Calculated properties

[r2SCAN+rVV10] Na6Ba2SrTe6 (P-3m1): crystal density = 3.98 g cm⁻³, energy relative to competing phases = 10 meV per atom, E_coh = 3.37 eV atom⁻¹